Simulation summary

tantalum chromium ruthenium nitride Ta$_{4}$Cr$_{3}$RuN$_{4}$ [I4mm, tetragonal]
functional: PET-OMat-S (machine-learned potential)
mean atomic volume: 11.5 Å3/atom

ordered Sc$_{0.2}$In$_{0.6}$Ga$_{0.2}$N [R3m, rhombohedral]
functional: PBEsol
reciprocal of the direction-averaged inverse hole effective mass: 0.517 m0
G$_{VRH}$: 53.17 GPa
Hill-averaged Young's modulus: 142.1 GPa
elastic constant C$_{11}$: 231.7 GPa
elastic constant C$_{12}$: 104.6 GPa

Ba2VO4 [I4/mmm], +1% biaxial strain in the (100) plane
functional: MACE-MPA-0 (machine-learned potential)
min. optical phonon freq. at Γ (imag. as negative): 86.25 cm^-1

AuCu6Zn [P4/mmm]
functional: MACE-MPA-0 (machine-learned potential)
min. optical phonon freq. at Γ (imag. as negative): 87.26 cm^-1

W2CrSi2C5 [P3m1]
functional: SevenNet-l3i5 (machine-learned potential)
remark: without LO-TO splitting
maximum zone-center phonon frequency (no LO-TO splitting): 964 cm^-1

magnesium tin oxide MgSnO$_{3}$ [Imma, orthorhombic]
functional: HSE06+BSE
index of refraction n at a wavelength of 589 nm accounting for electron-hole attraction: 2.025

Rb$_{2}$TiCl$_{2}$Br$_{4}$ [C2/m, monoclinic]
functional: r2SCAN
a-axis length: 12.35 Å
cell length b: 7.366 Å
c: 6.147 Å
mass per unit volume: 3.633 g/cm^3
avg. NN distance r$_{NN}$: 2.685 Å
cell angle beta (conventional cell): 95.10 deg

TiTaMoIr intermetallic [F$\bar{4}$3m, cubic]
functional: PET-OMat-S (machine-learned potential)
mean atomic volume: 15.9 Å3/atom

barium iridium oxide Ba$_{2}$IrO$_{4}$ [I4/mmm, tetragonal], -1.5% [110] uniaxial strain
functional: HSE06
min. optical phonon freq. at Γ (imag. as negative): 91.63 cm^-1

NiPtBr6 [R-3]
functional: PBEsol+SOC
remark: not the ground state
net magnetic moment μ: 0.25 μB/atom

vanadium tungsten germanide VWGe [P$\bar{6}$2m, hexagonal]
functional: revTPSS
remark: doubtful: it includes the strain energy of another functional's geometry
formation energy: -0.10 eV/atom

MgAuZn$_{2}$ intermetallic [P4/mmm, tetragonal]
functional: vdW-DF-cx
remark: without LO-TO splitting
maximum zone-center phonon frequency (no LO-TO splitting): 318 cm^-1

tungsten phosphide WP [P6$_{3}$/mmc, hexagonal], relaxed from the NiAs structure type
functional: PBEsol
formation energy: -0.43 eV/atom

ordered CdGe$_{0.5}$Si$_{0.5}$As$_{2}$ [I$\bar{4}$, tetragonal], pressure: 3 GPa
functional: PET-OMAD-S (machine-learned potential)
remark: without LO-TO splitting
maximum zone-center phonon frequency (no LO-TO splitting): 392 cm^-1

zirconium iridium arsenide ZrIr$_{2}$As$_{2}$ [I4/mmm, tetragonal], lattice parameters set to ZrCo$_{2}$As$_{2}$ values
functional: TPSS
density of states N(E) averaged over approximately E$_{F}$ ± 0.2 eV: 0.669 states/eV per atom

RuNiCuAl$_{2}$ intermetallic [I4mm, tetragonal]
functional: HSE06
remark: doubtful: it includes the strain energy of another functional's geometry
formation energy: -0.58 eV/atom